When the IrCl adsorbate on Ir(111) is calculated with rev-vdW-DF2, the shortest adsorbate-surface Ir-Ir bond length is 2.46 Å and the r(Ir–Cl) within the adsorbate is 2.20 Å.